Simulation summary

Crystal; System; Theory; Remark; Bader charge of C (ground state) [e]; Bader charge of C (with the core hole, counting its charge) [e]; Adsorbate's gain of Bader electrons with the core hole (which overstates the charge transfer)
4H-SiC slab with a bare (11-20) face; "C atom (in C2H5Zn; bonded to 2 H, C and Zn, and to Si of the surface) of reacted ZnEt2 (split into C2H5Zn (on C and Si) and C2H5 (on Si)), areal coverage of 0.93 per square nanometer"; r2SCAN on r2SCAN+rVV10 geometries; other products may be lower; -0.69; -1.31; 0.36
Ir(111) (clean surface); "C atom (in C2H4; bonded to 2 H and C, and to Ir of the surface; one of 2 alike) of the adsorbed product of the step Et* → CH2=CH2* + H* (earlier: Et is adsorbed alone), areal coverage of 0.98 per square nanometer"; r2SCAN on r2SCAN+rVV10 geometries; the product may have lower forms; -0.11; -1.09; 0.80